AuAl<sub>2</sub> in Fm-3m, aluminum-site beryllium by DFT-r2SCAN → Bader charge of Be 1.47 e, magnetic moment of Be 0 μB, relaxation volume -5.2 Å³, shortest Be-Au distance 2.56 Å, shortest Be-Al distance 2.96 Å
h-BN, complex formed by boron-site beryllium and a nitrogen vacancy, at the measured lattice, charge -2, atom: Be with 2 N at 1.60 Å and 2 B at 2.10 Å, part of the defect by DFT-r2SCAN → Bader charge of Be (ground state) 1.62 e